With r2SCAN with HSE06 band edges, we obtain for a vacancy on the N sublattice in Sm2O2(CN2) [#164] (under the most favorable growth conditions for the defect) (remark: further charges may be stable) a defect formation energy E^f for a mid-gap Fermi level of 0.95 eV.